DFT (r2SCAN) gives a Zn atom (bonded to 4 O; 3.88 Å from the defect) at an O vacancy (charge +2; the missing O was bonded to 4 Zn; nearest metals Zn at 2.3 Å, Zn at 2.4 Å, Zn at 2.6 Å, Zn at 3.3 Å and Zn at 3.4 Å) in amorphous gallium zinc oxide with an atomic Ga:Zn ratio of 1:5 (remark: not checked against measurements; a learned potential made the glass; without the cell's charged background, about 0.2 eV higher per unit of positive charge; with the core hole its sign may differ) a ΔEB(Zn 1s, initial state) with respect to the pristine-film Zn average of 0.26 eV and a ΔEB(Zn 1s, initial state) with respect to the same site in the defect-free cell of 0.14 eV.
DFT (r2SCAN) predicts that a Zn atom (bonded to 4 O; 3.78 Å from the defect) at an O vacancy holding one H (charge +1; as H on metal; the missing O was bonded to 2 Ga and 1 Zn; nearest metals Ga at 1.8 Å, Zn at 2.0 Å, Ga at 2.8 Å, Ga at 3.5 Å and Ga at 3.6 Å) in amorphous gallium zinc oxide with an atomic Ga:Zn ratio of 1:1 (remark: not checked against measurements; a learned potential made the glass; without the cell's charged background, about 0.2 eV higher per unit of positive charge; with the core hole its sign may differ) has a ΔEB(Zn 1s, initial state) with respect to the pristine-film Zn average of 0.01 eV and a ΔEB(Zn 1s, initial state) with respect to the same site in the defect-free cell of 0.27 eV.
DFT (r2SCAN) predicts that a Zn atom (bonded to 4 O; 3.69 Å from the defect) at an O vacancy (charge 0; the missing O was bonded to 1 In and 3 Zn; nearest metals Zn at 1.3 Å, Zn at 1.5 Å, Zn at 2.1 Å, In at 2.6 Å and In at 3.4 Å) in amorphous In-Zn oxide (In:Zn = 1:5) (remark: not checked against measurements; a learned potential made the glass; includes a lasting rearrangement of the glass; with the core hole its sign may differ) has a ΔEB(Zn 1s, initial state) with respect to the pristine-film Zn average of 0.33 eV and a ΔEB(Zn 1s, initial state) with respect to the same site in the defect-free cell of 0.24 eV.